Calculations on the gas-phase reaction SnH3Ph → SnH2 + C6H6 with transition-state theory on ωB97M(2)//PBE0-D3(BJ) (remark: not checked against measurements) yield a log10[k∞(200 °C)/s⁻¹] of -11.3, a log10[k∞(300 °C)/s⁻¹] of -6.9 and a log10[k∞(400 °C)/s⁻¹] of -3.9.
Calculations on the gas-phase reaction W(OMe)5 → WH(OMe)4 + HCHO with transition-state theory on r2SCAN-D4//PBE0-D3(BJ) (remark: not checked against measurements; the saddle lies below the separated products; the functionals disagree widely) yield a log10[k∞(400 °C)/s⁻¹] of 0.9.